crystal, system, theory, CBM depth below vacuum [eV]
ZrSSe, isolated sheet, HSE03, 5.07